TiSnS4 (P-3m1), neutral S-on-Sn antisite, 24-atom cell, from the pure elements
functional: PBE+D3(BJ)
formation energy: 2.5 eV

ordered Mg₀.₅Zn₀.₅O (Cmmm, No. 65)
functional: GGA-PBEsol
lattice constant a: 7.741 Å
lattice constant b: 7.802 Å
lattice constant c: 3.274 Å